Si(110) surface with all other sites capped by H, band of the bend of SiH bonded to Ge and two Si (2 modes per cell) at the reacting site before the step Si2H6(g) → Si2H5* + H* (at two bonded surface atoms (bare Ge and bare Ge)), cell area 1.3 nm²
functional: rev-vdW-DF2
remark: not checked against measurements
infrared band strength per cell for out-of-plane polarisation: 1.3 km/mol

amorphous HfO2 with 6.7 OH per nm², band of the bend of OH bonded to two Hf (the 5th highest in wavenumber of 5 such; one mode per cell), 1.2 nm² cell
functional: r²SCAN+rVV10
remark: not checked against measurements; one small patch, and a learned potential made the glass
infrared band strength per cell for out-of-plane polarisation: 30 km/mol